First-principles data

the gas-phase abstraction Ru(EtCp)(dmpd) + H → Ru(cyclo[C(CH2CH2)CHCHCHCH])(dmpd) + H2 (dmpd: 2,4-dimethylpentadienyl) was studied in ωB97X-D3(BJ), where its Hirshfeld stockholder charge on the first product's ruthenium atom equals 0.38 e, its distance between the two newly bonded H atoms in the second product equals 0.76 Å and its Mayer bond order of the new H-H bond in the second product equals 1.00.

the gas-phase abstraction Ru(C6H6)(chd) + Cl → Ru(cyclo[CH2CHCHCHCHCH])(C6H6) + HCl (chd: 1,3-cyclohexadiene) was studied in ωB97X-D3(BJ), where its Hirshfeld stockholder charge on the first product's ruthenium atom equals 0.29 e, its Cl-H distance (new bond, second product) equals 1.28 Å, its Mayer bond order (MBO) of the newly formed Cl–H bond in the second product equals 0.99 and its Hirshfeld charge of the chlorine atom in the second product equals -0.13 e.